compound  case  functional  remark  defect level (+2/+1) measured from the valence band edge of monoclinic HfO₂ [eV]  defect level (+1/0) measured from the valence band edge of monoclinic HfO₂ [eV]  defect level (0/-1) measured from the valence band edge of monoclinic HfO₂ [eV]  defect level (-1/-2) measured from the valence band edge of monoclinic HfO₂ [eV]
V_O + 2 H near the m-HfO₂(001)/a-SiO₂ interface  located in the monoclinic-phase HfO₂, 2.5 Å off interface #1  HISS  one site in one model; a metastable level in HSE06; the same calculation in HSE06 missed its lab check  5.10  3.47  6.00  5.85